Simulation summary

Compound, Symmetry, Theory, Result
Ir₄NiTi₅, #123, DFT-r2SCAN, bare Drude plasma energy 4.73 eV; lowest bulk plasmon energy 13.44 eV; absorptance averaged over the solar spectrum in the opaque limit 44 %; visible transmittance T_vis at a film thickness of 10 nm 17 %; width of the hyperbolic region 0.00 eV; average interband ε₂ between 800 and 2500 nm 23
SnRu₄Ta₃, #47, DFT-r2SCAN, bare Drude plasma energy 4.38 eV; lowest principal unscreened plasma frequency 2.33 eV; lowest bulk plasmon energy 23.21 eV; absorptance averaged over the solar spectrum in the opaque limit 45 %; visible transmittance T_vis at a film thickness of 10 nm 14 %; width of the hyperbolic region 0.36 eV
Rh₄Mg₇La₃, #12, DFT-r2SCAN, bare Drude plasma energy 3.09 eV; lowest principal unscreened plasma frequency 2.57 eV; lowest bulk plasmon energy 11.86 eV; −ε′/ε″ (633 nm) 0.25; absorptance averaged over the solar spectrum in the opaque limit 37 %; visible transmittance T_vis at a film thickness of 10 nm 25 %
ZnCu₅BaP₂, #123, DFT-r2SCAN, bare Drude plasma energy 4.50 eV; lowest principal unscreened plasma frequency 3.49 eV; lowest bulk plasmon energy 12.75 eV; absorptance averaged over the solar spectrum in the opaque limit 51 %; visible transmittance T_vis at a film thickness of 10 nm 40 %; width of the hyperbolic region 0.00 eV